Simulation summary

sodium hexachloroniobate (space group P2₁/c) by r2SCAN+SOC -> spin-splitting energy ΔE (VB) 0.00 meV, valence-band spin-splitting constant 0.00 eV Å, conduction-band spin splitting 0.00 meV, conduction-band spin-splitting coefficient α 0.00 eV Å
SnSc₄C₂As (space group P6̄m2) by DFT (r2SCAN) -> Sc–C nearest-neighbor distance 2.29 Å, Sc–As nearest-neighbor distance 2.81 Å, Sc–Sn nearest-neighbor distance 3.17 Å
La₂LiCsTe₄ (space group Cmcm) by r2SCAN+rVV10 -> magnitude of e²qQ/h at the Li site 0.051 MHz, highest-frequency Li NQR line 0.026 MHz, Vzz at the La nucleus -2.15 ×10²¹ V/m², asymmetry parameter of the electric field gradient at La 0.89, magnitude of e²qQ/h at the La site 10.7 MHz, highest-frequency La NQR line 2.10 MHz
Zn₃Nd (space group Pnma) by DFT (r2SCAN) -> single-crystal elastic constant C11 88.3 GPa, single-crystal elastic constant C12 57.4 GPa, single-crystal elastic constant C13 51.7 GPa, single-crystal elastic constant C22 135 GPa, single-crystal elastic constant C23 37.5 GPa, single-crystal elastic constant C33 118 GPa
Al₃AuBa (space group Cmcm) by DFT (r2SCAN) -> N(EF) with SOC 0.36 per eV per atom
vanadium tetrabromide (space group P4̄2m) by r2SCAN+U+rVV10 -> in-plane electron effective mass m*ab 4.5 m0, electron effective mass along [001] 6.9 m0
NiCo5O12 (space group P-1) by r2SCAN+U+rVV10 -> hole eff. mass (5° from ab-plane normal) 1.7 m0, mh* at 3° from [110] 2.6 m0, mh* at 5° from [11̄0] 2.9 m0
ScPd4Ga3 (space group R-3m) by DFT (r2SCAN) -> Vzz at the Sc nucleus -0.44 ×10²¹ V/m², asymmetry parameter of the electric field gradient at Sc 0.00, magnitude of e²qQ/h at the Sc site 2.35 MHz, highest-frequency Sc NQR line 0.503 MHz